crystal, system, method, remark, isotropic ¹¹⁹Sn hyperfine coupling a [MHz], axial ¹¹⁹Sn hyperfine coupling b (A∥ = a + 2b) [MHz]
cassiterite (tin dioxide), "Ni substituting for Sn (NiSn), charge -1, spin 3/2, about D2h symmetry, nucleus: Sn with 6 O at 2.03 to 2.09 Å, 3.68 Å from the atom with the most spin, mean of 4 alike", r2SCAN on HSE06 geometries, the ground state is unsure; the isotropic part lacks core polarization, -7.79, -1.64